Calculated properties

Compound  Symmetry  Functional  Remark  Lowest ω_opt(Γ) (< 0 if imaginary) [cm-1]
Sc4Ag2InAl  R-3m  DFT (PBEsol)  -  51.27
Co2AgSn4  R-3m  DFT (PBEsol)  -  77.57
IrPtGe2  P21/m  DFT (PBEsol)  -  68.73
Mn2Zn5  C2/c  DFT (PBEsol)  not the ground state  95.93
FePtCu  Imm2  MACE-MPA-0 (machine-learned potential)  -  122.8
CdSn4Te5  I4  DFT (PBEsol)  -  17.49
Tl2PtCl4Br2  I4/mmm  PET-MAD-S 1.6 (machine-learned potential)  -  21.28
Pb2HgS2I2  C2/m  PET-MAD-S 1.6+D3(BJ) (machine-learned potential)  -  29.17
CaH2PbO2Br2  Cm  DFT (PBEsol)  -  54.13
Ti2Pd2GaBi  I-42d  DFT (PBEsol)  -  78.21
CoTiRhSe4  Cm  MACE-MPA-0 (machine-learned potential)  -  64.75
PtCuAl3  P3m1  EAM (force field)  doubtful: it relaxed to a cell whose proportions differ from the given one's by over 8%  61.62
Rb2RhCo2S4  Fmmm  DFT (PBEsol)  -  67.54
BaAu2SiSe4  I222  DFT (PBEsol)  -  23.79
Ca2VIr3  P63/mmc  DFT (PBEsol)  -  72.17
CuGa2AsTe2  I-4m2  PET-MAD-S 1.6 (machine-learned potential)  -  58.47
SrAgCrTe3  P21/m  PET-OMat-S (machine-learned potential)  -  29.66
Na2IrO4  C2/m  MACE-MPA-0 (machine-learned potential)  -  92.78
Zr2Pd2Au  Cmcm  PET-OMat-S (machine-learned potential)  -  30.33
NbMoCo4  P-3m1  SevenNet-0 (machine-learned potential)  -  40.69
FeCoPt2  Cm  EAM (force field)  -  80.22
iron thioindate  I-42m  PET-OMat-S (machine-learned potential)  -  73.15
Ga4AlSb5  I-4m2  DFT (PBEsol)  -  43.51
Zn2Ga2Al3  C2/m  MACE-MPA-0 (machine-learned potential)  -  46.99